a-In–Ga–Zn–O with cation ratio In:Ga:Zn = 5:1:6, Zn atom (bonded to 4 O; 2.70 Å from the defect) at an O vacancy holding two H (charge 0; as two H on metals; the missing O was bonded to 1 In and 2 Zn; nearest metals Zn at 1.9 Å, In at 2.1 Å, Zn at 2.1 Å, Zn at 2.8 Å and Zn at 3.0 Å)
functional: LAK on r2SCAN geometries
remark: such values missed their lab check; a learned potential made the glass; includes a lasting rearrangement of the glass
quadrupole coupling C_Q of ⁶⁷Zn: 33.4 MHz

HF-modified (5.5 nm⁻²) reconstructed a-SiO$_{2}$ surface with free OH, recoil ejection of OSiF2(OH) from the surface, individual trajectory after a 14.4 eV surface-normal kick toward the vacuum on OSiF$_{2}$(OH) as a whole, linked to the slab by 1 O–Si bond, its O located 2.54 Å below the uppermost atom, 1.45 nm² cell at 0 K
functional: r2SCAN molecular dynamics
remark: a learned potential made the glass
rise of the OSiF2(OH) (at 134.36 fs): 3.52 Å
rise of the OSiF2(OH) (at 166.43 fs): 4.01 Å
rise of the OSiF2(OH) (at 203.07 fs): 4.52 Å